DFT results

formula; symmetry; system; theory; remark; result
monoclinic CoGe; -; +1.5% shear strain between [010] and [100]; DFT-PBEsol; -; "average nearest-neighbor distance ⟨d_NN⟩ 2.363 Å; minimum first-shell distance around Co 2.341 Å; longest Co–neighbour distance in the first coordination sphere 2.679 Å"
LaMg2; #194; on the lattice of CaMg2; DFT-PBEsol; -; "average nearest-neighbor distance ⟨d_NN⟩ 3.196 Å; mean distance between the lanthanum site and the 16 closest atoms 3.653 Å"
Ga3N2Sb; #156; on the lattice of Ga3N2As; DFT-PBEsol; -; "average nearest-neighbor distance ⟨d_NN⟩ 2.103 Å; mean distance between the antimony site and the 4 closest atoms 2.622 Å"
PbBr4; #215; on the lattice of SnBr4; r²SCAN+D3(BJ); -; "average nearest-neighbor distance ⟨d_NN⟩ 2.557 Å; mean distance between the lead site and the 4 closest atoms 2.557 Å"
Ga6P5As; Pmm2; +1.6% biaxial strain in the (100) plane, other dimensions held; DFT-PBE; -; "average nearest-neighbor distance ⟨d_NN⟩ 2.416 Å; minimum first-shell distance around P 2.407 Å; longest P–neighbour distance in the first coordination sphere 2.426 Å"
PtFe5; #12; on the lattice of PtNi5; DFT-PBE; -; "average nearest-neighbor distance ⟨d_NN⟩ 2.544 Å; mean distance between the iron site and the 12 closest atoms 2.555 Å"
HfSb; #221; on the lattice of HfPb; DFT-PBEsol; -; "average nearest-neighbor distance ⟨d_NN⟩ 3.093 Å; mean distance between the antimony site and the 8 closest atoms 3.093 Å"
Mo3CrN4; #10; +3% biaxial strain in the (001) plane, other dimensions held; DFT-PBEsol; doubtful; "average nearest-neighbor distance ⟨d_NN⟩ 2.136 Å; minimum first-shell distance around Mo 2.142 Å; longest Mo–neighbour distance in the first coordination sphere 2.218 Å"
LiNbS3; #161; +1.5% biaxial strain in the (0001) plane, other dimensions held; DFT-PBE; -; "average nearest-neighbor distance ⟨d_NN⟩ 2.371 Å; minimum first-shell distance around S 2.316 Å; longest S–neighbour distance in the first coordination sphere 2.691 Å"
C14 Laves phase YbMg2; -; on the lattice of CaMg2; DFT-PBEsol; -; "average nearest-neighbor distance ⟨d_NN⟩ 3.227 Å; mean distance between the ytterbium site and the 16 closest atoms 3.653 Å"
Sn2SeTe3; #6; on the lattice of Pt2SeTe3; DFT (r2SCAN); -; "average nearest-neighbor distance ⟨d_NN⟩ 2.798 Å; mean distance between the tin site and the 6 closest atoms 2.848 Å"
ZnS; #156; +6.75% shear strain between [1-100] and [11-20]; DFT-PBE; -; "average nearest-neighbor distance ⟨d_NN⟩ 2.343 Å; minimum first-shell distance around Zn 2.341 Å; longest Zn–neighbour distance in the first coordination sphere 2.380 Å"